{"compound": "Sn2ScTaO6", "space_group": "Fm-3m", "method": "SevenNet-l3i5 (machine-learned potential)", "volume [Å3/atom]": 14}